Simulation summary

With MACE-MPA-0 (machine-learned potential), we obtain for HfTi2Fe3IrRh2Ga3 [#8] a bulk modulus B of 186 GPa.
With r²SCAN+D3(BJ), we obtain for Se_Te in ordered W0.75Mo0.25S1.75Te0.25 [#156] (1 in every 4 substituted) a lattice parameter a of 3.202 Å, a cell length c of 25.21 Å, an average of the 3 shortest interatomic distances from the doping site of 2.509 Å and a ΔV/V (per-atom volumes) of -0.541 %.
With DSH, we obtain for As_O (site 1 of 4) in Ba2ZnO3 [#15] (1 in every 12 substituted) (remark: doubtful: the run may have ended in a false, metastable or unconverged electronic or spin state) a calculated widest band gap in the vicinity of the Fermi level of 1.826 eV, a net spin magnetic moment per cell of 0.000 Bohr magnetons and a highest spin moment of any atom of 0.001 Bohr magnetons.
With DFT (PBEsol), we obtain for Ru_Nb in M-gadolinium orthoniobate (1 in every 4 substituted) (remark: doubtful: a missing or small moment may come from starting with too little spin, or none) a net spin magnetic moment per cell of 29 Bohr magnetons.
Calculations on TaVSi [Pnma] with r2SCAN meta-GGA yield a lattice parameter a of 6.523 Å, a unit-cell parameter b of 3.382 Å and a cell length c of 7.871 Å.
Calculations on Pb_Al (3-fold site) in Hf2Al2Si2C5 [#160] (1 in every 8 substituted) with HSE06 hybrid DFT yield an energy of substitution of 6.02 eV.
Calculations on Au5In2Sb2 (11-20) [#164] (4.1 Å thick film) with r2SCAN meta-GGA yield a vacuum work function of 4.73 eV.
Calculations on neutral V_Pd (site 1 of 3) in La2Pd4Al3Si [#115] (30-atom cell, chemical potentials of the pure elements) with DFT (PBEsol) yield an E_f of 1.95 eV.
Calculations on TaRh2Zn (100) [#139] (8.1 Å thick film) with r2SCAN meta-GGA yield a calculated band-gap energy of 0.00 eV.
With HSE06 hybrid DFT, we obtain for a neutral Pt vacancy (site 2 of 3) in La2Pt4InSi3 [P-4m2] (30-atom cell) a mean density of states in a window of roughly ±0.4 eV centred on E_F of 0.389 states/eV per atom.
With N12-SX, we obtain for a neutral Pt-on-Sn antisite in HfSnPtS6 [P3m1] (36-atom cell) a calculated widest band gap in the vicinity of the Fermi level of 1.642 eV and a calculated HOMO-LUMO energy gap ΔE_HL of 1.642 eV.
Measurements on MnAl (τ, P4/mmm) find an ordered moment of 1.94 μB (for Mn). With r2SCAN meta-GGA, we obtain for τ-manganese aluminum [#123] a mean density of states in a window of roughly ±0.4 eV centred on E_F of 0.520 states/eV per atom, a spin polarization near the Fermi level of -42.39 % and a highest spin moment of any atom of 2.836 Bohr magnetons.
With DSH, we obtain for ordered Sr0.8Ca0.2S [#139] a calculated widest band gap in the vicinity of the Fermi level of 4.292 eV and a calculated HOMO-LUMO energy gap ΔE_HL of 4.292 eV.
Calculations on a (110) film of Y2ZnIn (ca. 8 Å thick) with HSE06 hybrid DFT yield a calculated band-gap energy of 0.00 eV.
With r2SCAN meta-GGA, we obtain for a (101) film of BaMg (about 12 Å thick, with Ca for the outermost Ba) a mean density of states in a window of roughly ±0.2 eV centred on E_F of 0.949 states/eV per atom.
With SOGGA, we obtain for the (110) surface plane of zircon-type praseodymium chromate(V) (5.1 Å thick film) a net magnetic moment μ of 0.50 Bohr magnetons per atom.